barium strontium rhodium arsenide BaSrRhAs (Amm2) by r2SCAN+rVV10 → interband threshold energy E_ib 0.43 eV, solar absorptance α_s (opaque) 57 %, luminous transmittance of a 10 nm thick film 27 %, bandwidth of hyperbolic dispersion 0.00 eV, average interband contribution to Im(ε) in the 800–2500 nm range 6.3
CrSnSeF₂ (P4/mmm) by DFT-r2SCAN → atomic volume 18.1 A^3/atom
Li2(NH3)8Te2 (P-1) by r2SCAN+rVV10 → energy separation between the two highest valence bands 0.00 eV
nickel manganese selenide NiMnSe₃ (R3̄) by DFT-r2SCAN → nickel 3d density of states at the Fermi energy per eV per nickel atom 0.15, manganese 3d density of states at the Fermi energy per eV per manganese atom 0.14, selenium 4p density of states at the Fermi energy per eV per selenium atom 0.16